First-principles data

r2SCAN+rVV10 run on hexagonal GaTe (P63/mmc), (0001) surface, ending in Te over Ga finished: outward displacement of the outermost Te atoms relative to the slab centre = 0.00 Å
r2SCAN run on AgF5Si (C2/c), (010)-oriented surface, outermost layer 2 F, subsurface Ag finished: outward displacement of the outermost F atoms relative to the slab centre = -0.04 Å
r2SCAN run on B2Co9Si4 (I-42m), (100)-oriented surface, outermost layer 2 Co, subsurface 2 Si finished: outward displacement of the outermost Co atoms relative to the slab centre = -0.11 Å
r2SCAN run on C4NbTa3 (Cmmm), (110)-oriented surface, outermost layer a half layer of TaNb, subsurface 2 C finished: outward displacement of the outermost Ta atoms relative to the slab centre = -0.30 Å, outward displacement of the outermost Nb atoms relative to the slab centre = -0.29 Å
r2SCAN+rVV10 run on hafnium triselenide (HfSe3) (P2_1/m), (10-1)-oriented surface, outermost layer a half layer of Se, subsurface Hf, a half layer of Se and Se finished: outward displacement of the outermost Se atoms relative to the slab centre = -0.04 Å
r2SCAN run on CaCu2O3 (Pmmn), (100) surface, ending in CaCu2O3 over CaCu2O3 finished: outward displacement of the outermost Ca atoms relative to the slab centre = 0.07 Å, outward displacement of the outermost Cu atoms relative to the slab centre = -0.09 Å
r2SCAN+rVV10 run on NaAu(CN3S2)2·3H2O (P-1), (010) surface, ending in H over H and O finished: outward displacement of the outermost H atoms relative to the slab centre = -0.52 Å
r2SCAN run on PdSiTi (Pnma), (100)-oriented surface, outermost layer Ti, subsurface Pd finished: outward displacement of the outermost Ti atoms relative to the slab centre = -0.34 Å
r2SCAN run on Mg2Au3Zn (P4/mmm), (100) surface, ending in half a plane of Mg2Zn over 3 Au finished: outward displacement of the outermost Mg atoms relative to the slab centre = -0.20 Å, outward displacement of the outermost Zn atoms relative to the slab centre = -0.35 Å
r2SCAN run on MgPPt5 (P4/mmm), (101)-oriented surface, outermost layer a half layer of Pt, subsurface Pt and Pt finished: outward displacement of the outermost Pt atoms relative to the slab centre = -0.25 Å
r2SCAN run on LaPS (Pnma), (001)-oriented surface, outermost layer S, subsurface S and La finished: outward displacement of the outermost S atoms relative to the slab centre = 0.01 Å
r2SCAN run on γ-TeO2 (P212121), (001) surface, ending in O over Te finished: outward displacement of the outermost O atoms relative to the slab centre = -0.93 Å
r2SCAN run on AsErOZn (P4/nmm), (101)-oriented surface, outermost layer Er, subsurface ZnO finished: outward displacement of the outermost Er atoms relative to the slab centre = -0.27 Å
r2SCAN+rVV10 run on Ba2Mg2P3 (C2/m), (10-1)-oriented surface, outermost layer Mg, subsurface BaP finished: outward displacement of the outermost Mg atoms relative to the slab centre = -0.36 Å
r2SCAN run on LaAu2GaSn (P4/nmm), (001) surface, ending in half a plane of Au over Sn finished: outward displacement of the outermost Au atoms relative to the slab centre = -0.70 Å
r2SCAN run on Fe7Mo6 μ phase, (10-11)-oriented surface, outermost layer Mo, subsurface Fe finished: outward displacement of the outermost Mo atoms relative to the slab centre = -0.43 Å
r2SCAN run on SrCa6Ag2 (C2/m), (001) surface, ending in half a plane of Sr over Ca finished: outward displacement of the outermost Sr atoms relative to the slab centre = -0.21 Å
r2SCAN+rVV10 run on Cs3O3Sb (P2_13), (100)-oriented surface, outermost layer O, subsurface Cs, SbO and O finished: outward displacement of the outermost O atoms relative to the slab centre = -0.30 Å
r2SCAN run on hexagonal plutonium trihydride (P6_3/mmc), (10-11)-oriented surface, outermost layer H, subsurface 2 H finished: outward displacement of the outermost H atoms relative to the slab centre = -0.23 Å
r2SCAN run on HoIr2Si2 (I4/mmm), (001)-oriented surface, outermost layer a half layer of Ho, subsurface Si finished: outward displacement of the outermost Ho atoms relative to the slab centre = -0.38 Å
r2SCAN run on Cu4Sn2Sr (I4/mcm), (110)-oriented surface, outermost layer a half layer of Sr, subsurface Sn finished: outward displacement of the outermost Sr atoms relative to the slab centre = -0.20 Å
r2SCAN+rVV10 run on silver dicyanamide (AgC2N3) (Pnma), (010)-oriented surface, outermost layer AgC2N3, subsurface AgC2N3 finished: outward displacement of the outermost Ag atoms relative to the slab centre = -0.11 Å, outward displacement of the outermost C atoms relative to the slab centre = -0.05 Å
r2SCAN run on Bi2FeO6 (P4_2/mnm), (103)-oriented surface, outermost layer O, subsurface 2 O, Bi2Fe, 2 O, O and O finished: outward displacement of the outermost O atoms relative to the slab centre = -0.10 Å
r2SCAN run on C40 VSi2 (P6222), (0001) surface, ending in VSi2 over VSi2 finished: outward displacement of the outermost V atoms relative to the slab centre = -0.03 Å, outward displacement of the outermost Si atoms relative to the slab centre = 0.05 Å
r2SCAN+U run on Gd2NiO4 (I4/mmm), (103) surface, ending in half a plane of O over O and Gd finished: outward displacement of the outermost O atoms relative to the slab centre = 0.07 Å
r2SCAN run on MoSi (P4/nmm), (001)-oriented surface, outermost layer Si, subsurface Mo finished: outward displacement of the outermost Si atoms relative to the slab centre = -0.13 Å
r2SCAN run on Cs2CuF6 (I4/mmm), (101)-oriented surface, outermost layer Cs, subsurface 3 F finished: outward displacement of the outermost Cs atoms relative to the slab centre = -0.08 Å
r2SCAN run on CoSiTa (Pnma), (210)-oriented surface, outermost layer Si, subsurface Ta finished: outward displacement of the outermost Si atoms relative to the slab centre = 0.07 Å
r2SCAN run on triclinic zinc molybdate, (010)-oriented surface, outermost layer O, subsurface 2 O and Mo finished: outward displacement of the outermost O atoms relative to the slab centre = 0.33 Å
r2SCAN run on Cs3HO8Se2 (P2_1/m), (001)-oriented surface, outermost layer O, subsurface Cs finished: outward displacement of the outermost O atoms relative to the slab centre = 0.06 Å
r2SCAN run on B2 YIn (Pm-3m), (110) surface, ending in YIn over YIn finished: outward displacement of the outermost Y atoms relative to the slab centre = 0.08 Å, outward displacement of the outermost In atoms relative to the slab centre = 0.08 Å
r2SCAN run on AlGeO3 (P-31m), (11-20)-oriented surface, outermost layer 2 O, subsurface O finished: outward displacement of the outermost O atoms relative to the slab centre = 0.04 Å